First-principles data

## intermetallic HfZrCu$_2$Sn$_4$ (P4mm, No. 99), neutral Zr monovacancy, 32 atoms/cell
r²SCAN results
average displacement of first-nearest-neighbor atoms away from the defect site: -0.004 Å
maximum atomic displacement in the host lattice: 0.153 Å

## intermetallic SrIn$_5$ (P6/mmm, No. 191), neutral Sr monovacancy, 36 atoms/cell
r²SCAN results
average displacement of first-nearest-neighbor atoms away from the defect site: -0.236 Å
maximum atomic displacement in the host lattice: 0.735 Å